DFT results

[r2SCAN + spin-orbit coupling] C2H6AuO2PS2 [P-1]: spin splitting of the valence band = 0.00 meV, valence-band spin-splitting coefficient α = 0.00 eV Å, energy separation of the spin-split conduction bands = 0.00 meV, spin-splitting coefficient α for conduction electrons = 0.00 eV Å
[r2SCAN + spin-orbit coupling] RbLaO2 [P63/mmc]: spin splitting of the valence band = 0.00 meV, valence-band spin-splitting coefficient α = 0.00 eV Å, energy separation of the spin-split conduction bands = 0.00 meV, spin-splitting coefficient α for conduction electrons = 0.00 eV Å
[r2SCAN + spin-orbit coupling] Rb4TlI5 [Immm]: spin splitting of the valence band = 0.00 meV, valence-band spin-splitting coefficient α = 0.00 eV Å, energy separation of the spin-split conduction bands = 0.00 meV, spin-splitting coefficient α for conduction electrons = 0.00 eV Å
[r2SCAN + spin-orbit coupling] Cu7PSe6 [P213]: spin splitting of the valence band = 6 meV, energy separation of the spin-split conduction bands = 0.00 meV
[r2SCAN + spin-orbit coupling] Rb2TiTeO6 [R3]: spin splitting of the valence band = 0.00 meV, energy separation of the spin-split conduction bands = 0.00 meV
[r2SCAN + spin-orbit coupling] Cs2BeTe2 [Ibam]: spin splitting of the valence band = 0.00 meV, valence-band spin-splitting coefficient α = 0.00 eV Å, energy separation of the spin-split conduction bands = 0.00 meV, spin-splitting coefficient α for conduction electrons = 0.00 eV Å
[r2SCAN + spin-orbit coupling] C17H22O5S [P1]: spin splitting of the valence band = 1 meV, energy separation of the spin-split conduction bands = 1 meV
[r2SCAN + spin-orbit coupling] NaCaYH6 [P-6]: spin splitting of the valence band = 0.00 meV, energy separation of the spin-split conduction bands = 9 meV
[r2SCAN + spin-orbit coupling] Ba3Po2Se [P-3m1]: spin splitting of the valence band = 0.00 meV, valence-band spin-splitting coefficient α = 0.00 eV Å, energy separation of the spin-split conduction bands = 0.00 meV, spin-splitting coefficient α for conduction electrons = 0.00 eV Å
[r2SCAN + spin-orbit coupling] CsNaCeBr6 [P-31c]: spin splitting of the valence band = 0.00 meV, valence-band spin-splitting coefficient α = 0.00 eV Å, energy separation of the spin-split conduction bands = 0.00 meV, spin-splitting coefficient α for conduction electrons = 0.00 eV Å
[r2SCAN + spin-orbit coupling] BaLaON [Pmc21]: spin splitting of the valence band = 18 meV, valence-band spin-splitting coefficient α = 0.07 eV Å, energy separation of the spin-split conduction bands = 0.00 meV
[r2SCAN + spin-orbit coupling] Cs5Ga3Se7 [C2/m]: spin splitting of the valence band = 0.00 meV, valence-band spin-splitting coefficient α = 0.00 eV Å, energy separation of the spin-split conduction bands = 0.00 meV, spin-splitting coefficient α for conduction electrons = 0.00 eV Å
[r2SCAN + spin-orbit coupling] Ba3SrGe2O8 [P-3m1]: spin splitting of the valence band = 0.00 meV, valence-band spin-splitting coefficient α = 0.00 eV Å, energy separation of the spin-split conduction bands = 0.00 meV, spin-splitting coefficient α for conduction electrons = 0.00 eV Å
[r2SCAN + spin-orbit coupling] LiPdRhO4 [Imma]: spin splitting of the valence band = 0.00 meV, valence-band spin-splitting coefficient α = 0.00 eV Å, energy separation of the spin-split conduction bands = 0.00 meV, spin-splitting coefficient α for conduction electrons = 0.00 eV Å
[r2SCAN + spin-orbit coupling] Hg2Ta2F11 [C2/c]: spin splitting of the valence band = 0.00 meV, valence-band spin-splitting coefficient α = 0.00 eV Å, energy separation of the spin-split conduction bands = 0.00 meV, spin-splitting coefficient α for conduction electrons = 0.00 eV Å
[r2SCAN + spin-orbit coupling] NH4InBr4 [I41/a]: spin splitting of the valence band = 0.00 meV, valence-band spin-splitting coefficient α = 0.00 eV Å, energy separation of the spin-split conduction bands = 0.00 meV, spin-splitting coefficient α for conduction electrons = 0.00 eV Å
[r2SCAN + spin-orbit coupling] K2SrZn2H8 [R-3m]: spin splitting of the valence band = 0.00 meV, valence-band spin-splitting coefficient α = 0.00 eV Å, energy separation of the spin-split conduction bands = 0.00 meV, spin-splitting coefficient α for conduction electrons = 0.00 eV Å
[r2SCAN + spin-orbit coupling] LuPaO4 [P4/mmm]: spin splitting of the valence band = 0.00 meV, valence-band spin-splitting coefficient α = 0.00 eV Å, energy separation of the spin-split conduction bands = 0.00 meV, spin-splitting coefficient α for conduction electrons = 0.00 eV Å
[r2SCAN + spin-orbit coupling] C12H21BrO3 [P-1]: spin splitting of the valence band = 0.00 meV, valence-band spin-splitting coefficient α = 0.00 eV Å, energy separation of the spin-split conduction bands = 0.00 meV, spin-splitting coefficient α for conduction electrons = 0.00 eV Å
[r2SCAN + spin-orbit coupling] C18H16O5 [P-1]: spin splitting of the valence band = 0.00 meV, valence-band spin-splitting coefficient α = 0.00 eV Å, energy separation of the spin-split conduction bands = 0.00 meV, spin-splitting coefficient α for conduction electrons = 0.00 eV Å
[r2SCAN + spin-orbit coupling] BaMg2Zr2O7 [I4/mmm]: spin splitting of the valence band = 0.00 meV, valence-band spin-splitting coefficient α = 0.00 eV Å, energy separation of the spin-split conduction bands = 0.00 meV, spin-splitting coefficient α for conduction electrons = 0.00 eV Å
[r2SCAN + spin-orbit coupling] C8H22I4N2Pb [P21/c]: spin splitting of the valence band = 0.00 meV, valence-band spin-splitting coefficient α = 0.00 eV Å, energy separation of the spin-split conduction bands = 0.00 meV, spin-splitting coefficient α for conduction electrons = 0.00 eV Å
[r2SCAN + spin-orbit coupling] Y2AtBr2 [C2/m]: spin splitting of the valence band = 0.00 meV, valence-band spin-splitting coefficient α = 0.00 eV Å, energy separation of the spin-split conduction bands = 0.00 meV, spin-splitting coefficient α for conduction electrons = 0.00 eV Å
[r2SCAN + spin-orbit coupling] C14H12Br2HgN2O4 [C2/c]: spin splitting of the valence band = 0.00 meV, valence-band spin-splitting coefficient α = 0.00 eV Å, energy separation of the spin-split conduction bands = 0.00 meV, spin-splitting coefficient α for conduction electrons = 0.00 eV Å
[r2SCAN + spin-orbit coupling] K2TlAsCl6 [R3]: spin splitting of the valence band = 0.00 meV, valence-band spin-splitting coefficient α = 0.08 eV Å, conduction-band spin-orbit splitting ΔSO = 0.53 eV, energy separation of the spin-split conduction bands = 40 meV, spin-splitting coefficient α for conduction electrons = 0.59 eV Å
[r2SCAN + spin-orbit coupling] NaTlPtO4 [Imma]: spin splitting of the valence band = 0.00 meV, valence-band spin-splitting coefficient α = 0.00 eV Å, energy separation of the spin-split conduction bands = 0.00 meV, spin-splitting coefficient α for conduction electrons = 0.00 eV Å
[r2SCAN + spin-orbit coupling] SrBe2As2 [P-3m1]: spin splitting of the valence band = 0.00 meV, valence-band spin-splitting coefficient α = 0.00 eV Å, energy separation of the spin-split conduction bands = 0.00 meV, spin-splitting coefficient α for conduction electrons = 0.00 eV Å
[r2SCAN + spin-orbit coupling] BaSnF6 (barium hexafluorostannate) [Cmme]: spin splitting of the valence band = 0.00 meV, valence-band spin-splitting coefficient α = 0.00 eV Å, energy separation of the spin-split conduction bands = 0.00 meV, spin-splitting coefficient α for conduction electrons = 0.00 eV Å
[r2SCAN + spin-orbit coupling] Tl3Hg2Cl7 [I4/mmm]: spin splitting of the valence band = 0.00 meV, valence-band spin-splitting coefficient α = 0.00 eV Å, energy separation of the spin-split conduction bands = 0.00 meV, spin-splitting coefficient α for conduction electrons = 0.00 eV Å
[r2SCAN + spin-orbit coupling] BaY2F8 [P4/mmm]: spin splitting of the valence band = 0.00 meV, valence-band spin-splitting coefficient α = 0.00 eV Å, energy separation of the spin-split conduction bands = 0.00 meV, spin-splitting coefficient α for conduction electrons = 0.00 eV Å
[r2SCAN + spin-orbit coupling] SrZn(AsO4)(OH) [P212121]: spin splitting of the valence band = 0.00 meV, energy separation of the spin-split conduction bands = 0.00 meV
[r2SCAN + spin-orbit coupling] SrSnSe2 [Cm]: spin splitting of the valence band = 49 meV, valence-band spin-splitting coefficient α = 1.3 eV Å, energy separation of the spin-split conduction bands = 96 meV, spin-splitting coefficient α for conduction electrons = 1.5 eV Å